DFT results

According to r2SCAN with spin–orbit coupling, conduction-band electrons in Cs2SiAs2 (space group Ibam, No. 72) has a highest power factor normalised by the relaxation time at 300 K of 26 ×10¹⁰ W/(m K² s), a highest power factor normalised by the relaxation time at 600 K of 48 ×10¹⁰ W/(m K² s) and a highest power factor normalised by the relaxation time at 900 K of 61 ×10¹⁰ W/(m K² s).